Calculated properties

| Formula | System | Theory | Remark | Result |
|---|---|---|---|---|
| the bcc Ta(110) / fcc Cu(111) junction | the lowest in energy of 3 small samples, listed from the bottom up, matched at 10:14 surface cells, strained by up to 1.6%, each crystal's close-packed rows turned from the last one's by 9°, with about 50% of the atoms exchanged at random between the two interfacial planes | DFT (r2SCAN) | the mixing is imposed, and needn't be stable | net Bader charge per unit area of the lower Ta 8.3 e/nm²; net Bader charge per unit area of the upper Cu -8.3 e/nm² |
| bcc Ta(110) / Si-terminated fluorite CoSi2(111) junction | written bottom/top, 8:5 surface unit cells matched, mismatch strain up to 0.8%, each crystal twisted by 25° from the previous one (close-packed rows) | DFT (r2SCAN) | an idealized interface | net Bader charge per unit area of the lower Ta 4.4 e/nm²; upper-CoSi2 net Bader charge per unit area -4.4 e/nm² |